Simulation summary

| Crystal | Symmetry | System | Theory | Result |
|---|---|---|---|---|
| SrGe | - | (001)-cut slab, about 10 Å thick, with Ba for the outermost Sr | HSE06 | computed band gap 0.0 eV |
| (110) L21 TiRu2Ge surface | - | 4.3 Å film | r2SCAN+SOC | density of states within about 0.2 eV of the Fermi level 0.637 states/eV per atom |
| TiNbCN | P-6m2 | point defect P_C (next to 5 Nb), 16.7% P | BLYP | density of states within about 0.4 eV of the Fermi level 0.487 states/eV per atom |
| RuPtNi2Al4 | P4/mmm | point defect Cu_Ni (site 1 of 2), 1 in 8 | r²SCAN | substitution energy 0.8 eV |